Simulation summary

As substituting for Te in Ag2TeI4 in I4/m (1 in 4) was studied in mBEEF, where its net spin magnetic moment per cell equals 0.998 Bohr magnetons and its largest local spin magnetic moment μ_spin equals 0.432 Bohr magnetons. NbPd2(100) surface in I4/mmm (thickness t = 6.7 Å) was studied in MACE-MPA-0 (machine-learned potential), where its surface energy equals 2.1 J m⁻². Hf2TiSiC4(11-20) surface in P3m1 (thickness t = 6.8 Å) was studied in optB88-vdW, where its ionization energy equals 3.4 eV. A niobium substitutional on vanadium (Nb(V)) (next to 8 Pd and 4 V) in V3Pd5 in Cmmm (on 1 of 12 sublattice sites) was studied in HSE12s, where its electronic density of states near the Fermi level (within about 0.4 eV) equals 0.696 states/eV per atom.